Crystal & Symmetry & Theory & Theoretical band gap [eV] \\
\hline
stannite Ag2CdGeSe4 & I-42m & HSE & 0.88 \\
N4 Sn2 Ta1 Y1 & I-42m & r2SCAN+rVV10 & 0.22 \\